## InGaZnO4 in a low-density amorphous state at 5.53 g/cm³, O atom (bonded to 1 In, 1 Ga and 2 Zn; 3.22 Å from the defect) at interstitial H (charge +1; as a hydroxyl; nearest metals Ga at 2.3 Å, In at 2.8 Å, In at 2.9 Å, In at 3.2 Å and In at 3.3 Å)
HSE06 on r2SCAN geometries results
remark: such values missed their lab check; a learned potential made the glass
electric quadrupole coupling constant C_Q of the O-17 nucleus: 1.80 MHz